Simulation summary

According to DFT-HSE06, orthorhombic Ba-Ir-In compound BaIrIn4 [Pmma] (r2SCAN-optimized geometry with lattice parameters b < c < a) has a ballistic conductance per unit area across the (001) plane of 0.201 ×10¹⁵ S/m², a ballistic conductance per unit area across the (100) plane of 0.240 ×10¹⁵ S/m², a ballistic conductance per unit area across the (010) plane of 0.311 ×10¹⁵ S/m², a ballistic conductance per unit area across the (110) plane of 0.306 ×10¹⁵ S/m², a ballistic conductance per unit area across the (101) plane of 0.235 ×10¹⁵ S/m² and a ballistic conductance per unit area across the (011) plane of 0.300 ×10¹⁵ S/m².